{"formula": "Pd₃Pt₅Ge₄Si₄", "sg": "No. 8", "xc": "WC", "electronic DOS in a window of about ±0.4 eV centered on the Fermi energy [states/eV per atom]": 0.279}
{"formula": "GeSiCSn", "sg": "No. 6", "xc": "r2SCAN meta-GGA", "electronic DOS in a window of about ±0.4 eV centered on the Fermi energy [states/eV per atom]": 0.080}
{"formula": "Ag₂In₅", "sg": "No. 12", "xc": "r2SCAN meta-GGA", "electronic DOS in a window of about ±0.4 eV centered on the Fermi energy [states/eV per atom]": 0.401}
{"formula": "Nb₄SeSTe₆", "case": "two-dimensional crystal", "xc": "DFT (PBE)", "electronic DOS in a window of about ±0.4 eV centered on the Fermi energy [states/eV per atom]": 0.717}
{"formula": "ThCr₂Si₂", "sg": "No. 139", "case": "substitutional tantalum on the thorium site, 1 of 5 replaced", "xc": "optB88-vdW", "electronic DOS in a window of about ±0.4 eV centered on the Fermi energy [states/eV per atom]": 0.854, "total magnetization of the cell [Bohr magnetons]": 0.000, "largest on-site spin moment [Bohr magnetons]": 2.009}
{"formula": "Pb2NbTiO6", "sg": "P4/mmm", "case": "Bi substituting for Ti, 1 in 4", "xc": "DFT-LDA", "electronic DOS in a window of about ±0.4 eV centered on the Fermi energy [states/eV per atom]": 0.224}
{"formula": "Si5C4Ge", "sg": "Cm", "case": "neutral C vacancy (site 1 of 2), 30-atom cell", "xc": "r2SCAN meta-GGA", "electronic DOS in a window of about ±0.4 eV centered on the Fermi energy [states/eV per atom]": 0.099}
{"formula": "Mg₆Zn₂BN", "sg": "No. 123", "case": "neutral boron antisite on the zinc site, supercell size: 40 atoms", "xc": "DFT (PBE)", "electronic DOS in a window of about ±0.4 eV centered on the Fermi energy [states/eV per atom]": 0.337}
{"formula": "delta-Pd₂Al₃", "case": "substitutional zinc on the aluminum site (6-fold site), 1 of 18 replaced", "xc": "r2SCAN meta-GGA", "electronic DOS in a window of about ±0.4 eV centered on the Fermi energy [states/eV per atom]": 0.236}
{"formula": "IrCoCuAl₃", "sg": "No. 99", "case": "neutral copper monovacancy, supercell size: 24 atoms", "xc": "DFT (PBEsol)", "electronic DOS in a window of about ±0.4 eV centered on the Fermi energy [states/eV per atom]": 0.325, "spin polarization near the Fermi level [%]": 2.87, "largest on-site spin moment [Bohr magnetons]": 0.405}
{"formula": "MoWN2", "sg": "P-6m2", "case": "neutral W-on-Mo antisite, 32-atom cell", "xc": "DFT (PBEsol)", "electronic DOS in a window of about ±0.4 eV centered on the Fermi energy [states/eV per atom]": 0.519}
{"formula": "Au₂CuSn₃", "sg": "No. 193", "xc": "PBE+D3(BJ)", "electronic DOS in a window of about ±0.4 eV centered on the Fermi energy [states/eV per atom]": 0.353}